DFT results

compound, space group, system, method, remark, result, measured
AuNi, "R-3m, rhombohedral", -3% biaxial strain in the (0001) plane, MACE-MPA-0 (machine-learned potential), -, ΔE vs. the undeformed cell 24.04 meV per atom; mean in-plane stress σ∥ (positive = tensile) -9.578 GPa, -
MoV3Ti2N6, "P3m1, trigonal", at 15 GPa, PBE, -, average volume per atom 9 Å3/atom, -
ordered AlP0.875As0.125, "R3m, rhombohedral", -, LDA, -, ΔEf -0.6 eV atom⁻¹, -
Zr5Al2C3, R-3m, -, PBEsol, -, bulk modulus 143 GPa, -
Al2LuYO6, "P-3m1, trigonal", "+2% biaxial strain in the (10-10) plane, other dimensions held", PBE0@PBE, -, calculated minimum vertical band gap 6.202 eV, -
RuVN, "I-4m2, tetragonal", -, AM05, -, density of states within about 0.2 eV of the Fermi energy 0.822 states/eV per atom, -
3R-WS2, R3m, at 0.5 GPa, TPSS, -, calculated minimum vertical band gap 1.968 eV, "WS2 (3R, R3m) at ambient pressure: smallest direct gap = 2.06 eV (77 K, A exciton transition energy, exciton binding not added)"
cubic perovskite TiCaO3, -, -, PBE, doubtful, reciprocal of the direction-averaged inverse hole effective mass 1.173 m0, -
NbHfC2, "Fmmm, orthorhombic", -, r2SCAN, -, density of states within about 0.4 eV of the Fermi energy 0.269 states/eV per atom, -
Cu3Co3WO8, R-3m, -, r2SCAN, -, total magnetic moment per atom 0.5 μB per atom, -
CuAu-type In0.5Ga0.5As, -, -1.5% biaxial strain in the (001) plane, PBE+D3(BJ), -, average volume per atom 26 Å3/atom, -
GeSiO4, P63, at 9 GPa, r2SCAN, -, average volume per atom 14 Å3/atom, -
MoWS2Se2, "P3m1, trigonal", -2.4% biaxial strain in the (0001) plane, GFN1-xTB (tight binding), -, min. optical phonon freq. at Γ (imag. as negative) 23.82 cm⁻¹, -
RuZrSr2O6, "P4/mbm, tetragonal", -1% uniaxial strain along [110], optB88-vdW, -, density of states within about 0.4 eV of the Fermi energy 0.419 states/eV per atom; ΔE vs. the undeformed cell 0.797 meV per atom; uniaxial stress (tension positive) -2.119 GPa, -
Al4As3P, P-43m, -, B3LYP, -, calculated band-gap energy 2.8 eV, -
Pd6Ge2Si, "P-6, hexagonal", -2.4% biaxial strain in the (0001) plane, r2SCAN, -, average volume per atom 15 Å3/atom, -